Computed values

[PBEsol ΔSCF on r²SCAN geometries] monoclinic ZrO2, missing oxygen atom, charge 0, on the O site with 4 Zr at 2.15 to 2.27 Å, atom: Zr with 6 O at 2.05 to 2.26 Å, 2.2 Å from the defect (remark: such values missed their lab check, which had only other elements): change in zirconium 3d binding energy from its perfect-crystal value = -0.85 eV
[HSE06 ΔSCF] amorphous ZrO2 on amorphous Al2O3, Zr atom (bonded to 6 O at 1.97 to 2.25 Å; 6.0 Å into the amorphous ZrO2 from the interface) in a stack (remark: atoms' shifts narrowly missed their lab check; one small model of the interface): Zr 3d core-electron binding energy shift (ΔCEBE), with the a-ZrO2 interior average set to zero = -0.15 eV